First-principles data

## Cs$_{2}$O in R$\bar{3}$m, #166, neutral Cs vacancy, 36-atom cell, O-rich
PBE results
defect formation enthalpy ΔH$_{f}$: 0.34 eV

## ScBC in P63/mmc
PBEsol results
volume per atom: 8.7 Å3/atom

## ZnSiTe$_{3}$ in R3m, #160, ultrathin sheet, 3 layers
rev-vdW-DF2 results
average distance from each atom to its closest neighbor: 2.737 Å
z$_{max}$ − z$_{min}$ of the atomic positions: 25.21 Å
average interlayer distance d: 9.319 Å

## CaAu$_{2}$Cd, slab cut parallel to the (110) plane, about 7 Å thick
LDA results
remark: doubtful
average DOS within approximately ±0.2 eV of the Fermi level: 0.428 states/eV per atom

## TiAl$_{4}$ (100) surface in C2/m, #12, 10.8 Å film
r2SCAN+rVV10 results
remark: doubtful: it includes the strain energy of another functional's geometry
specific surface energy: 1.68 J/m2

## Hf$_{3}$Ge$_{3}$N$_{8}$ in Imm2, #44, neutral N vacancy (next to 3 Ge and 1 Hf), 28-atom cell, from the pure elements
PBE results
remark: doubtful: it includes the strain energy of another functional's geometry
defect formation enthalpy ΔH$_{f}$: 1.50 eV

## CaGa2C2 in P2/m
r2SCAN+rVV10 results
average DOS within approximately ±0.2 eV of the Fermi level: 0.307 states/eV per atom

## K2MnPI in Ima2
PBE results
remark: not the ground state
highest spin moment of any atom: 3.963 μ_B

## Pt2GeSi in Pmn21
PET-OMat-S (machine-learned potential) results
remark: without LO-TO splitting
maximum zone-center phonon frequency (no LO-TO splitting): 384 1/cm

## TiSi2O6 in C2, Er substituting for Ti, 1 in 4
r2SCAN+D3(BJ)-ATM results
net spin magnetisation per cell: 4 μ_B
highest spin moment of any atom: 3.215 μ_B

## CoNiAs$_{2}$ (001) surface in Pnnm, #58, 7.2 Å film
PBE results
work function φ: 4.96 eV

## Ge$_{7}$Si$_{3}$ in R3m, #160, neutral Ge vacancy (site 5 of 7), 40-atom cell, Ge-rich
PET-OMat-S (machine-learned potential) results
defect formation enthalpy ΔH$_{f}$: 2.23 eV